Computed values

TiN(111) surface with 1 ML of F at the lattice positions of the next N layer, reaction F* + MoO2Cl2 → MoO2FCl2* (bound by one of its O in the place of that F), 0.93 nm² cell by RPBE//r²SCAN+rVV10 (remark: not checked against measurements; other bonds change too) -> reaction energy with the products still adsorbed, referenced to the separated reactants 0.02 eV
Ir (111), bare, reaction Ru(EtCp)2 → Ru(EtCp)* + EtCp* (Ru(EtCp)2 = bis(ethylcyclopentadienyl)ruthenium) at a full inhibitor layer of aniline (bound by aniline → aniline*; 1.3 per nm²), less one molecule per cell,, 1.59 nm² cell, gas at 10 Pa by transition-state theory on rev-vdW-DF2//r²SCAN+rVV10 (remark: not checked against measurements; from a constrained structure, not a true saddle; with estimated vibrations) -> log10 of the backward rate constant (s⁻¹) at 250 °C 4.5, log10 of the reactive sticking probability at 250 °C 0.0
amorphous Si3N4 surface with 4.3 NH2 nm⁻² and 4.3 NH nm⁻², tris(methylcyclopentadienyl)yttrium adsorbed, 1.16 nm² cell by HSE06-D3(BJ)//r²SCAN+rVV10 (remark: not checked against measurements; one patch of a glass that a learned potential made; the reference surface relaxed to a lower form; the slab has a lower form) -> ΔE_ads for the molecularly adsorbed state (negative = stable) -1.60 eV
amorphous Al2O3 with 7.2 F per nm², reaction Mo(PhEt)2 → Mo(PhEt)* + PhEt (Mo(PhEt)2 = bis(ethylbenzene)molybdenum), 2.22 nm² cell by HSE06-D3(BJ)//r²SCAN+rVV10 (remark: r2SCAN+rVV10 missed its lab check on barriers; a higher saddle may lie on the way; a lower path may exist; its electronic state is in doubt; one patch of a glass that a learned potential made; the saddle covers only part of the step; the slab has a lower form) -> activation barrier from the adsorbed state 2.54 eV
Cu (111), bare, reaction Co(CO)3(NO) → Co(CO)2(NO)* + CO* at a full inhibitor layer of aniline (bound by aniline → C6H6N* + ½ H2; 5.4 per nm²), less one molecule per cell,, 1.48 nm² cell by optB88-vdW//r²SCAN+rVV10 (remark: not checked against measurements; the top may be a constrained point on the way into the layer) -> apparent activation energy relative to the separated reactants 1.48 eV, activation barrier from the adsorbed state 1.87 eV, change in transition-state energy due to the inhibitor (inhibited − uninhibited, most favorable site on each) 1.91 eV
wurtzite CoO(0001) with 5.7 bridging OH per nm² (a model of cobalt's native oxide), reaction [C4H10O3P]* + Ru(tmm)(CO)3 → [C4H10O3P]Ru(tmm)(CO)2* + CO (Ru(tmm)(CO)3 = tricarbonyl(trimethylenemethane)ruthenium) at a full inhibitor layer of butylphosphonic acid (bound by BuPO3H2 → PC4H10O3* + H*; 2.8 per nm²), 1.40 nm² cell by r²SCAN+rVV10 (remark: an unconfirmed saddle) -> reacting Ru–O bond distance at the saddle point 2.84 Å, reacting Ru–C bond distance at the saddle point 2.85 Å
disordered RuO2 layer on Ru(0001), with 3.8 OH per nm² (a model of ruthenium's native oxide), reaction Ru(EtCp)2 → C14H17Ru* + H* (by C-H scission, on the surface's metal atoms; Ru(EtCp)2 = bis(ethylcyclopentadienyl)ruthenium) at a full inhibitor layer of (dimethylamino)trimethylsilane (bound by SiMe3(NMe2) + H* → SiC3H9* + C2H7N; 2.5 per nm²), less one molecule per cell,, 1.57 nm² cell, gas at 10 Pa by transition-state theory on rev-vdW-DF2//r²SCAN+rVV10 (remark: not checked against measurements; from a constrained structure, not a true saddle; its electronic state is in doubt; one patch of a glass that a learned potential made; other bonds change too; the product can fall back, so it assumes a further step that takes 1 s; with estimated vibrations) -> log10(r_net / s⁻¹) per site at 150 °C, competing reactions neglected -14.8, log10(r_net / s⁻¹) per site at 250 °C, competing reactions neglected -14.7, log10(r_net / s⁻¹) per site at 350 °C, competing reactions neglected -14.7
amorphous HfO2 with 6.7 OH/nm², reaction HfCl4 → HfCl3* + Cl* at a full inhibitor layer of pivalic acid (bound by tBuCOOH + OH* → C5H9O2* + H2O; 3.3 per nm²), 1.19 nm² cell by ωB97M-V//r²SCAN+rVV10 (remark: not checked against measurements; a product has no bond to the surface, and might desorb; a surface atom is drawn up, over an unknown barrier; one patch of a glass that a learned potential made) -> reaction energy with the products still adsorbed, referenced to the separated reactants -0.12 eV
TiN(111), with a full layer of O in the places of the next N, and H on one O in three versus amorphous SiO2 with 4.1 OH per nm², initial uptake of WCl5 with no inhibitor, precursor at 10 Pa by transition-state theory on r²SCAN+rVV10 (no better than guessing on published processes) (remark: this method missed its lab check on sticking probabilities; first steps on ideal surfaces, not a film's selectivity; one patch of a glass that a learned potential made; the slab has a lower form; this approach missed its lab check on selectivity; uptake on oxidised TiN may be too low) -> decimal log of the ratio of uptake rates on oxidized TiN and on SiO2 at 250 °C -0.3, decimal log of the ratio of uptake rates on oxidized TiN and on SiO2 at 400 °C -0.6, decimal log of the ratio of uptake rates on oxidized TiN and on SiO2 at 550 °C -0.6
Ru(0001) + (2×2)-O_hcp at θ = 1/4, reaction [C4H9S]* + HfCl4 → Cl* + [C4H9S]HfCl3 at a full inhibitor layer of butanethiol (bound by BuSH → C4H9S* + ½ H2; 5.7 per nm²), 1.76 nm² cell by rev-vdW-DF2//r²SCAN+rVV10 (remark: not checked against measurements; from a constrained structure, not a true saddle; the top may be a constrained point on the way into the layer) -> apparent activation energy relative to the separated reactants 2.35 eV
bare cubic TaN(100), distorted, reaction [C2H5O]* + Hf(NMe2)4 → NMe2* + [C2H5O]Hf(NMe2)3 (Hf(NMe2)4 = tetrakis(dimethylamido)hafnium) at a full inhibitor layer of ethanol (bound by EtOH → C2H5O* + ½ H2; 7.8 per nm²), 1.54 nm² cell, gas at 10 Pa by transition-state theory on rev-vdW-DF2//r²SCAN+rVV10 (remark: not checked against measurements; a structure isn't fully relaxed; a surface atom is drawn up, over an unknown barrier; from a constrained structure, not a true saddle; its electronic state is in doubt; the final products' energy is unknown; the ideal slab's distortion is peculiar to this cell; with estimated vibrations) -> log10(r_net / s⁻¹) per site at 150 °C, competing reactions neglected -56.3, log10(r_net / s⁻¹) per site at 250 °C, competing reactions neglected -47.2, log10(r_net / s⁻¹) per site at 350 °C, competing reactions neglected -41.0
clean NiAl(110), tetrakis(dimethylamido)hafnium adsorbed on a full inhibitor layer of butanethiol (bound by BuSH → C4H9S* + ½ H2; 6.5 per nm²), less one molecule per cell,, 0.92 nm² cell by r²SCAN+rVV10 (remark: not checked against measurements; the reference layer relaxed to a lower form) -> ΔE_ads for the molecularly adsorbed state (negative = stable) -0.85 eV
amorphous WO3 slab with a surface OH density of 4.1 per nm², modeling the native oxide on tungsten, H2 adsorbed on a full inhibitor layer of acetic acid (bound by AcOH + OH* → C2H3O2* + H2O; 3.4 per nm²), 1.46 nm² cell by transition-state theory on optB88-vdW//r²SCAN+rVV10 (remark: r2SCAN+rVV10 missed its lab check on layers' densities and losses; one patch of a glass that a learned potential made; the reference surface relaxed to a lower form) -> Arrhenius activation energy of molecular desorption at 250 °C 0.06 eV, log10 of the rate coefficient for molecular desorption in s⁻¹ at 150 °C 11.9, log10 of the rate coefficient for molecular desorption in s⁻¹ at 250 °C 12.1, log10 of the rate coefficient for molecular desorption in s⁻¹ at 350 °C 12.2, log10 of the rate coefficient for molecular desorption in s⁻¹ at 450 °C 12.2
bare TiSi2 (C54) (001), H2O adsorbed on a full inhibitor layer of pyridine (bound by pyridine → C5H4N* + H*; 3.8 per nm²), 1.57 nm² cell by r²SCAN+rVV10 (remark: the slab has a lower form) -> minimum O(molecule)–Ti(surface) distance 2.21 Å, net molecular charge in the adsorbed state (Bader partitioning) -0.03 e
W (110), bare, reaction Mo(cht)(CO)3 → C10H7MoO3* + H* (by C-H scission; Mo(cht)(CO)3 = tricarbonyl(cycloheptatriene)molybdenum) at a full inhibitor layer of aniline (bound by aniline → C6H6N* + ½ H2; 2.7 per nm²), less one molecule per cell,, 1.48 nm² cell, gas at 10 Pa by transition-state theory on optB88-vdW//r²SCAN+rVV10 (remark: not checked against measurements; assumes that the H is carried off; with estimated vibrations) -> log10(r_net / s⁻¹) per site at 150 °C, competing reactions neglected 4.2, log10(r_net / s⁻¹) per site at 250 °C, competing reactions neglected 3.9, log10(r_net / s⁻¹) per site at 350 °C, competing reactions neglected 2.8
a-Ta2O5 (4.7 OH nm⁻²) bearing Mo(cht)(CO)2* from Mo(cht)(CO)3 → Mo(cht)(CO)2* + CO, H2 adsorbed, 1.27 nm² cell, gas at 10 Pa by transition-state theory on HSE06-D3(BJ)//r²SCAN+rVV10 (remark: not checked against measurements; one patch of a glass that a learned potential made; the slab has a lower form) -> log10 of the equilibrium fractional coverage of the molecular (non-dissociated) precursor state at 250 °C, ignoring its reactions -8.4
amorphous SiO2 with 4.1 OH per nm², reaction RuCpEt(CO)2 → Ru(C5H5)Et(CO)* + CO (RuCpEt(CO)2 = dicarbonyl(cyclopentadienyl)(ethyl)ruthenium) at a full inhibitor layer of acetic acid (bound by AcOH + OH* → C2H3O2* + H2O; 3.4 per nm²), 1.45 nm² cell, gas at 10 Pa by transition-state theory on ωB97M-V//r²SCAN+rVV10 (remark: not checked against measurements; an unconfirmed saddle; one patch of a glass that a learned potential made; the slab has a lower form; with estimated vibrations) -> Arrhenius activation energy E_a with the adsorbed state as initial state, T = 250 °C 1.98 eV, log10 k_fwd (k_fwd in s⁻¹, adsorbed reactant) at 250 °C -6.0, log10 of the backward rate constant (s⁻¹) at 250 °C 9.6, log10 of the reactive sticking probability at 250 °C -17.5
amorphous TiO2 surface with an OH density of 4.1 nm⁻² and chemisorbed O-MoO2(acac)* formed when MoO2(acac)2 reacts at O-H* and releases Hacac, reaction MoO2(acac)* + H2 → MoHO2* + Hacac, 1.46 nm² cell, gas at 10 Pa by transition-state theory on r²SCAN+rVV10 (remark: not checked against measurements; one patch of a glass that a learned potential made; the precursor's own reaction is doubtful) -> activation energy from the local Arrhenius slope for gaseous product desorption at 250 °C 1.23 eV, log10 of the pre-exponential of the product desorption step in s⁻¹ at 250 °C 18.1, log10(k_des/s⁻¹) of the gaseous product at 250 °C 6.3
4H-SiC(0001) slab with every top-layer silicon atom terminated by one hydrogen atom, tetrakis(ethylmethylamido)hafnium adsorbed, 1.56 nm² cell by transition-state theory on rev-vdW-DF2//r²SCAN+rVV10 (remark: not checked against measurements; on the hexagonally stacked one of this polytype's two terraces) -> log10 of the rate coefficient for molecular desorption in s⁻¹ at 150 °C 12.7
Mo (110), bare, MoCl5 adsorbed on a full inhibitor layer of phenylphosphonic acid (bound by PhPO3H2 → PC6H6O3* + ½ H2; 2.0 per nm²), 1.54 nm² cell by transition-state theory on rev-vdW-DF2//r²SCAN+rVV10 (remark: not checked against measurements; each molecule is taken to wait as the bound ion; the adsorbed precursor is ionized, so this holds only at about one per cell; with estimated vibrations) -> Arrhenius activation energy of molecular desorption at 400 °C 2.16 eV, log10 of the rate coefficient for molecular desorption in s⁻¹ at 250 °C -4.0, log10 of the rate coefficient for molecular desorption in s⁻¹ at 400 °C 0.7, log10 of the rate coefficient for molecular desorption in s⁻¹ at 550 °C 3.6
hydroxylated monoclinic ZrO2(-111) facet bearing 4.5 bridging OH groups per square nanometer, reaction C2H5O* + H2 → EtOH + H* at a full inhibitor layer of ethanol (bound by EtOH + OH* → C2H5O* + H2O; 4.5 per nm²), 1.33 nm² cell, gas at 10 Pa by transition-state theory on HSE06-D3(BJ)//r²SCAN+rVV10 (remark: r2SCAN+rVV10 missed its lab check on layers' densities and losses) -> Arrhenius activation energy E_a with the adsorbed state as initial state, T = 250 °C 1.29 eV, log10 k_fwd (k_fwd in s⁻¹, adsorbed reactant) at 250 °C -1.4, log10 of the backward rate constant (s⁻¹) at 250 °C 9.6, activation energy from the local Arrhenius slope for gaseous product desorption at 250 °C 0.99 eV, log10(k_des/s⁻¹) of the gaseous product at 250 °C 7.3, log10 of the reactive sticking probability at 250 °C -16.7
bare Rh(111), reaction SiMe3(NMe2) → SiMe3* + NMe2* (SiMe3(NMe2) = (dimethylamino)trimethylsilane), 0.99 nm² cell by r²SCAN+rVV10 (remark: this method missed its lab check on barriers; from a constrained structure, not a true saddle; r2SCAN+rVV10's magnetism here may be an artefact) -> activation barrier from the adsorbed state 0.34 eV, apparent activation energy relative to the separated reactants -1.19 eV
hydroxylated wurtzite ZnO(0001), with 5.6 bridging OH per nm², reaction HfCl4 → HfCl3* + Cl* at a full inhibitor layer of butanethiol (bound by BuSH + OH* → C4H9S* + H2O; 5.5 per nm²), less one molecule per cell,, 1.44 nm² cell by rev-vdW-DF2//r²SCAN+rVV10 (remark: not checked against measurements; in the adsorbed product the ligand only bridges to the surface; other bonds change too; the polar slab has an unscreened field) -> reaction energy with the products still adsorbed, referenced to the separated reactants -0.95 eV
NH2- and H-passivated Si(100)-(2×1) with one of each on every dimer and the NH2 groups lined up on a single side of the row, reaction Si-H* + Hf(MeCp)2Me(OMe) → Si-Hf(MeCp)2(OMe)* + CH4 (Hf(MeCp)2Me(OMe) = methoxo(methyl)bis(methylcyclopentadienyl)hafnium), 1.18 nm² cell by rev-vdW-DF2//r²SCAN+rVV10 (remark: not checked against measurements; the gaseous product is hardly bound there) -> reaction energy with the products still adsorbed, referenced to the separated reactants -0.14 eV